Computed values

X1-La2SiO5(100)/monoclinic LuNbO4(010) heterostructure / r²SCAN+rVV10 with HSE06 band edges / VBO (La2SiO5 relative to LuNbO4) 0.66 eV / CBO (La2SiO5 relative to LuNbO4) 1.70 eV
TiAl(101) bonded to MgO(110) (rock salt type) / r²SCAN+rVV10 (remark: this method failed a lab check: a work of adhesion's change between two substrates) / interfacial cleavage energy 2.00 J/m² / adhesion work (no more than twice the surface energy of the metal) 2.00 J/m² / Young's contact angle 91 deg
anti-Ruddlesden–Popper Ca4Bi2O(001) on an orthorhombic GeSe(100) substrate / r²SCAN+rVV10 / work of separation (WoS) 0.67 J/m² / d_min (film–substrate) 3.00 angstrom / interface dipole -0.23 eV
LaAlO3/SrGeO3 heterostructure on LaAlO3(001) / a dielectric-dependent hybrid + spin-orbit coupling (remark: this method failed a lab check: barrier for electrons) / CBO (SrGeO3 relative to LaAlO3) -3.118 eV